Calculated properties

crystal & space group & system & method & result \\
\hline
Pb₃ZnS₂Se₂ & R3m, rhombohedral & - & r2SCAN meta-GGA & average electron effective mass 0.27 mₑ \\
Ga2Al3P3Sb2 & R3m & - & r2SCAN meta-GGA & ρ 3.898 g/cc; average nearest-neighbor distance 2.437 Å; unit-cell parameter a 4.057 Å; cell length c 49.91 Å; mean distance d_avg of the 4 nearest atoms from the Sb site 2.586 Å \\
Cd4SSe2Te & P-4m2 & at 6 GPa & PET-OMAD-S (machine-learned potential) & volume 26.0 Å³/atom \\
Ir₂NiAu₂ & R-3m, rhombohedral & - & DFT (PBEsol) & elastic modulus C33 367.5 GPa; elastic modulus C44 78.08 GPa; highest spin moment of any atom 0.084 Bohr magnetons; Poisson's ratio from the Hill-averaged bulk and shear moduli 0.330; longitudinal wave speed c_L in a polycrystal 4.427 km/s; isotropic aggregate V_S 2.228 km/s \\